Simulation summary

Calculations on one impact of a neutral 5 eV H atom on rearranged form of amorphous SiO2 with F (incident along the normal, on a line that passes 0.56 Å from F 1.4 Å below the top and 0.92 Å from Si 2.3 Å below the top, slab at 0 K) with r²SCAN molecular dynamics (remark: one trajectory, not a mean; a learned potential made the glass) yield a maximum recoil energy Er,max of F slab atoms of 0.51 eV.